DFT results

With SCAN0, we obtain for Pd2Lu2Li2SiGe (R3m, #160) a theoretical band-gap energy of 1.41 eV.
With r²SCAN+rVV10, we obtain for Sn2Te (Cmcm, #63) a density of states within about 0.2 eV of the Fermi energy of 0.102 states/eV per atom.
Calculations on C4H4TlI3N2 (P-1) (-0.75% uniaxial strain along [010]) with r²SCAN+D3(BJ) yield a cell volume per atom of 20.7 Å^3/atom.
With GGA-PBEsol, we obtain for MnSb4Se7 (C2/m, #12) (spins parallel) a cell volume per atom of 25.4 Å^3/atom.